PbGeSi7C (Pm, No. 6); PBEsol; enthalpy of mixing ΔH_mix from the R3m end members Ge2Si7C and Pb2Si7C: -5.400 meV/atom
Pd3W, (100) slab, approximately 9 Å in thickness, {0001}-oriented in the parent hexagonal frame, platinum in place of the outermost palladium; PBEsol; avg. NN distance rNN: 2.646 Å; z_max − z_min of the atomic positions: 6.824 Å; shortest interatomic distance between a substituted site and the remainder of the film: 2.641 Å
Ir4MgSr2Sb3 (P-4m2, No. 115), neutral Mg self-interstitial, relative to the pure elements, supercell of 30 atoms; PET-MAD-S 1.6 (machine-learned potential); formation enthalpy: 2.71 eV
NbWS3Se (Pm), neutral Se vacancy, 36-atom cell; TASK; average DOS within approximately ±0.4 eV of the Fermi level: 0.301 states/eV per atom
K2MgGeS4 (C2); HSE06; ΔHf: -1.15 eV atom⁻¹
CuSr2O3 (Immm, No. 71), Hf-on-Cu substitution, 1 out of 5; TM; average DOS within approximately ±0.4 eV of the Fermi level: 0.241 states/eV per atom
Ca2AsH (P4/nmm, No. 129); HSE03; calculated min. direct gap: 2.045 eV
BaOsTeO6 (P312), neutral Ne interstitial, 27-atom cell, from the pure elements; HSE06 (remark: doubtful: it includes the strain energy of another functional's geometry); formation enthalpy: 0.95 eV
CoIrTa4 (P4/mcc, No. 124); r2SCAN; ΔHf: -0.31 eV atom⁻¹
Sn3HgMg4S6Te2 (I4mm); r2SCAN (remark: doubtful: the cell and its end members may not have kept one structure); enthalpy of mixing ΔH_mix from the P4mm end members Hg2Mg2S3Te and Sn2Mg2S3Te: -2.783 meV/atom
CdMgBaPAs (Cmc21, No. 36); r2SCAN; mean atomic volume: 25.4 Å^3/atom
Cu3Au12Mn (P4/mmm, No. 123), neutral Au antisite on the Cu site (site 2 of 2), supercell of 32 atoms; r2SCAN; spin polarization ratio near the Fermi energy: -6.22 %; M_tot per cell: 9.241 μ_B; maximum local spin moment: 4.460 μ_B
Ta2FeS6 (Cm, No. 8); BEEF-vdW; ΔHf: -0.90 eV atom⁻¹
Bi2GaLa (P6/mmm, No. 191), Te-on-Bi substitution (next to 4 Bi and 4 La), 1 out of 24; r²SCAN+SOC; average DOS within approximately ±0.4 eV of the Fermi level: 0.292 states/eV per atom
NbTi2C (C2/m, No. 12); OFR2; average DOS within approximately ±0.2 eV of the Fermi level: 0.873 states/eV per atom; average Fermi velocity: 2.926 10⁵ m/s
Y4Al2O (I4/mmm), (100) surface, 9.1 Å film; r2SCAN; average DOS within approximately ±0.2 eV of the Fermi level: 0.708 states/eV per atom
Cu2ScCaGe2 (P-3m1, No. 164), neutral Cu antisite on the Sc site, relative to the pure elements, supercell of 24 atoms; HSE06 (remark: doubtful: it includes the strain energy of another functional's geometry); formation enthalpy: 2.83 eV
Ga12Al6As11TeSb6 (P31m); r2SCAN; lattice parameter a: 7.203 Å; lattice parameter c: 20.37 Å
CoSrGe2O6 (001) (C2/c, No. 15), film thickness 5.3 Å; PBEsol; surface energy: 0.94 J/m²
Sc2Se3 (P-3m1, No. 164); LDA (remark: doubtful: it includes the strain energy of another functional's geometry); ΔHf: -1.75 eV atom⁻¹
Mo2VS4 (P-1, No. 2), Cr-on-Mo substitution, 1 out of 8; EV93 (remark: doubtful); spin polarization ratio near the Fermi energy: -0.89 %; M_tot per cell: 0.344 μ_B
MoNCl3 (P-1, No. 2), neutral vacant Mo site (site 2 of 2), relative to the pure elements, supercell of 40 atoms; r²SCAN+rVV10; formation enthalpy: 7.62 eV
In2Ga3PAs4 (Imm2), (100) surface, 8.2 Å film; PET-OMat-S+D3(BJ) (machine-learned potential); surface energy: 0.73 J/m²
La4PtSeS2 (P2/m), neutral La vacancy (next to 1 Pt, 3 S and 2 Se), 32-atom cell, from the pure elements; r2SCAN; formation enthalpy: 2.93 eV